Simulation summary

With DFT (PBEsol), we obtain for orthorhombic Ni₂Sr₂Si₅Ge (space group Amm2) a lowest optical phonon at the zone centre (negative if imaginary) of 109.7 cm⁻¹.

Calculations on orthorhombic BiIn₂SbS₆ (space group Pmn2₁) (+0.75% biaxial strain in the (100) plane) with DFT (PBEsol) yield a lowest optical phonon at the zone centre (negative if imaginary) of 20.91 cm⁻¹.

With r2SCAN meta-GGA, we obtain for CsHSe (space group Ama2) a lowest optical phonon at the zone centre (negative if imaginary) of 33.96 cm⁻¹.

With vdW-DF2, we obtain for LiAuH2 (space group R-3m) (-1% uniaxial strain along [11-20]) a lowest optical phonon at the zone centre (negative if imaginary) of 148.0 cm⁻¹.

With MACE-MPA-0 (machine-learned potential), we obtain for trigonal Pd₂Ni₃Co (space group P3m1) a lowest optical phonon at the zone centre (negative if imaginary) of 57.88 cm⁻¹.

Calculations on Sr2InSi (space group Amm2) with HSE06 hybrid DFT yield a lowest optical phonon at the zone centre (negative if imaginary) of 84.18 cm⁻¹.

With r2SCAN meta-GGA, we obtain for orthorhombic AlGaN₂ (space group Pmmn) a lowest optical phonon at the zone centre (negative if imaginary) of 169.4 cm⁻¹, a mean lattice thermal conductivity at 300 K of 19.01 W/(m K) and a mean lattice thermal conductivity at 300 K with a single isotope of each element of 19.13 W/(m K).

Calculations on Y2C electride (space group R-3m) (+4.5% shear strain between [11-20] and [1-100]) with r2SCAN meta-GGA yield a lowest optical phonon at the zone centre (negative if imaginary) of 128.2 cm⁻¹.

Calculations on orthorhombic AgCuFr₂O₄ (space group Amm2) (+1% uniaxial strain along [100]) with r2SCAN meta-GGA yield a lowest optical phonon at the zone centre (negative if imaginary) of 42.32 cm⁻¹.

With DFT (PBEsol), we obtain for monoclinic WNb₆ (space group C2/m) a lowest optical phonon at the zone centre (negative if imaginary) of 95.52 cm⁻¹.

Calculations on BaZnO2 (space group Cmcm) (-1% biaxial strain in the (010) plane) with r2SCAN meta-GGA yield a lowest optical phonon at the zone centre (negative if imaginary) of 84.38 cm⁻¹, a mean electronic relative permittivity of 4.132 and a long-wavelength refractive index (mean over directions) of 2.033.

Calculations on Ge5Sn3 (space group R3m) with GFN1-xTB (tight binding) yield a lowest optical phonon at the zone centre (negative if imaginary) of 28.51 cm⁻¹.

With PET-MAD-S 1.6 (machine-learned potential), we obtain for trigonal CdPb₅Se₃Te₃ (space group P3m1) a lowest optical phonon at the zone centre (negative if imaginary) of 25.26 cm⁻¹.

With DFT (PBEsol), we obtain for tetragonal Al₆VNb (space group P4/mmm) a lowest optical phonon at the zone centre (negative if imaginary) of 157.2 cm⁻¹.

With HSE06 hybrid DFT, we obtain for Heusler Co2MnGa (space group Fm-3m) (-2% biaxial strain in the (111) plane) (remark: doubtful) a lowest optical phonon at the zone centre (negative if imaginary) of 179.4 cm⁻¹.

Calculations on monoclinic Pt₂RbKCs₂C₄ (space group Cm) (-1% biaxial strain in the (010) plane) with r2SCAN meta-GGA yield a lowest optical phonon at the zone centre (negative if imaginary) of 25.33 cm⁻¹.

With DFT-LDA, we obtain for tetragonal CdAs₂ (cadmium diarsenide) (space group I4₁22) a lowest optical phonon at the zone centre (negative if imaginary) of 48.66 cm⁻¹.

With r2SCAN+D3(BJ), we obtain for orthorhombic BrF₃ (bromine(III) fluoride) (space group Cmc2₁) a lowest optical phonon at the zone centre (negative if imaginary) of 69.34 cm⁻¹.

With r2SCAN meta-GGA, we obtain for monoclinic ThAgLiCs₂O₄ (space group Cm) (on the lattice of Rb2LiAgThO4) a lowest optical phonon at the zone centre (negative if imaginary) of 56.67 cm⁻¹.

Calculations on orthorhombic ZnBaTe₂O₇ (space group Ama2) (at 7.5 GPa) with r2SCAN meta-GGA yield a lowest optical phonon at the zone centre (negative if imaginary) of 66.54 cm⁻¹, a mean electronic relative permittivity of 4.135 and a long-wavelength refractive index (mean over directions) of 2.034.

Calculations on orthorhombic Al₃Ni₅ (space group Cmmm) with HSE06 hybrid DFT yield a lowest optical phonon at the zone centre (negative if imaginary) of 123.3 cm⁻¹.

With DFT (PBEsol), we obtain for orthorhombic lanthanum yttriate (space group Pnma) (+2.4% biaxial strain in the (001) plane, other dimensions held) a lowest optical phonon at the zone centre (negative if imaginary) of 64.20 cm⁻¹, a mean electronic relative permittivity of 4.620 and a long-wavelength refractive index (mean over directions) of 2.149.

With r2SCAN meta-GGA, we obtain for Ga5AlP4Sb2 (space group Pmm2) (+1.5% biaxial strain in the (001) plane, other dimensions held) a lowest optical phonon at the zone centre (negative if imaginary) of 54.98 cm⁻¹.

With PET-OMAD-S (machine-learned potential), we obtain for Ba2Sb (space group Fm-3m) a lowest optical phonon at the zone centre (negative if imaginary) of 83.07 cm⁻¹.